DFT results

TaFe4Au (F-43m) by PBEsol -> formation energy per atom -0.15 eV/atom
FeNi2S4 (C2/m) by PBEsol+DMFT -> maximum long-time d-shell magnetic moment in the paramagnetic phase 0.394 μ_B, maximum equal-time d-shell moment 1.666 μ_B, quasiparticle mass renormalisation 1.397